r2SCAN run on CuF3 (copper(III) fluoride) (R-3c) finished: site magnetic moment (max.) = 1.13 μB, volume magnetization μ0M = 0.00 T, min(E_non-FM) − EFM = -156 meV per magnetic atom